DFT results

r²SCAN+rVV10 with HSE06 band edges predicts that titanium at an interstitial site in Ge4Se3S in P-1, triclinic (an ordered alloy) (remark: a lower state may be missing; such peaks were too low in GaN) has a free-to-bound emission peak (radiative hole capture, initial q = 0) of 0.67 eV.